Computed values

Task: estimate the HSE06 result for Li2Zn3O4 (Pmm2).
Answer: formation energy from the elements -1.61 eV per atom

Task: estimate the r2SCAN result for Th3P4-type Th3As4.
Answer: formation energy from the elements -1.56 eV per atom